Simulation summary

formula & symmetry & system & measured & functional & result \\
\hline
Cs$_4$Na$_2$Li$_2$TeSe$_3$ & Fmm2 & at 3 GPa & - & r2SCAN & lowest q = 0 optical phonon frequency ν$_{opt}$ (minus sign if imaginary) 50.16 cm-1 \\
La2NiGa3 & Pmm2 & - & - & PET-OMat-S (machine-learned potential) & lowest q = 0 optical phonon frequency ν$_{opt}$ (minus sign if imaginary) 62.84 cm-1 \\
Al2O3 & Cmc21 & +1% biaxial strain in the (001) plane & unstrained Al2O3 (phase not stated): thermal conductivity = 0.29 W/(cm K) (ceramic, 99 wt% Al2O3) & PBEsol & lowest q = 0 optical phonon frequency ν$_{opt}$ (minus sign if imaginary) 157.0 cm-1; Tr(κ$_L$)/3 at 300 K 29.03 W/mK; κ$_l$,avg (300 K, no isotope scattering) 29.07 W/mK \\
Sr$_2$Bi$_2$O$_7$ & Imma & -1% isotropic strain within the (010) plane & - & PBEsol & lowest q = 0 optical phonon frequency ν$_{opt}$ (minus sign if imaginary) 33.13 cm-1 \\
VWSi2C4 & P3m1 & - & - & PET-OMAD-S (machine-learned potential) & lowest q = 0 optical phonon frequency ν$_{opt}$ (minus sign if imaginary) 82.49 cm-1 \\
HgZn$_5$Se$_6$ & P3m1 & - & - & r2SCAN & lowest q = 0 optical phonon frequency ν$_{opt}$ (minus sign if imaginary) 20.57 cm-1; Tr(κ$_L$)/3 at 300 K 2.474 W/mK; phonon thermal conductivity perpendicular to the c-axis at 300 K 3.373 W/mK; κ$_l$,avg (300 K, no isotope scattering) 2.586 W/mK \\
SnPtGe & F-43m & - & - & PBEsol & lowest q = 0 optical phonon frequency ν$_{opt}$ (minus sign if imaginary) 137.4 cm-1; λ$_e$-ph 0.556; electronic MFP λ$_e$ (T = 300 K) 7.605 nm \\
TiPd2In & Fm-3m & - & - & rVV10 & lowest q = 0 optical phonon frequency ν$_{opt}$ (minus sign if imaginary) 93.74 cm-1 \\
AgZr$_4$InC$_2$ & P-6m2 & - & - & PET-MAD-S 1.6 (machine-learned potential) & lowest q = 0 optical phonon frequency ν$_{opt}$ (minus sign if imaginary) 44.48 cm-1 \\
Y$_2$ZnNi$_3$ & R-3m & - & - & HSE06 & lowest q = 0 optical phonon frequency ν$_{opt}$ (minus sign if imaginary) 38.57 cm-1 \\
C16 Zr$_2$Ni & - & uniaxial [110] strain of +0.75% & - & r2SCAN & lowest q = 0 optical phonon frequency ν$_{opt}$ (minus sign if imaginary) 122.0 cm-1 \\
Cu$_2$SnBr$_6$ & R-3 & at 2 GPa & - & HSE06+D3 & lowest q = 0 optical phonon frequency ν$_{opt}$ (minus sign if imaginary) 40.51 cm-1 \\